r2SCAN predicts that LiScPdGe (lithium scandium palladium germanide) (space group P-43m, #215) has a volume of 16 A^3/atom.
r2SCAN gives the Ag-In-Bi compound Ag2InBi3 (space group Amm2, #38) ((001) biaxial strain, ε = +1.5%) a density of states within about 0.2 eV of the Fermi energy of 0.400 states/eV per atom.
PET-OMAD-S (machine-learned potential) gives Ta2MoSi5C8 (space group R3m) (remark: without LO-TO splitting) a highest phonon wavenumber at q = 0 (without LO–TO splitting) of 834 cm⁻¹.
SevenNet-l3i5 (machine-learned potential) gives C4H7I2NTe2 (space group Cc, #9) a volume of 20 A^3/atom.
PBEsol gives PuPd2Si2 (space group I4/mmm) (+1.6% biaxial strain in the (110) plane) a density of states within about 0.4 eV of the Fermi energy of 1.627 states/eV per atom, a strain energy of 4.296 meV per atom and an avg. in-plane stress (+ = tension) of 2.671 GPa.
Stillinger-Weber (force field) predicts that Hg6ZnCd5Se4Te8 (space group Fmm2, #42) (shear strain of +1.2% between the [100] and [010] directions) has a strain energy of 0.216 meV per atom and a τ_shear of 0.184 GPa.
PET-OMat-S (machine-learned potential) predicts that Pb2Cd2SnSe5 (lead cadmium tin selenide) (space group R-3m, #166) (ordered R-3m structure with 25% unlike-atom pairs) has an elastic modulus C44 of 21.97 GPa, a Γ-point frequency of the computational cell's topmost phonon branch of 156.4 cm⁻¹, a relative energy taking the R-3m atomic ordering with 0% unlike-species pairs as zero of -1.257 meV per atom, a νH of 0.335, an aggregate compressional wave velocity VP of 3.284 km s⁻¹ and a polycrystalline shear wave velocity of 1.637 km s⁻¹.
PET-OMat-S (machine-learned potential) predicts that CuSc4MnSe8 (copper scandium manganese selenide) (space group R3m, #160) has a volume of 24 A^3/atom.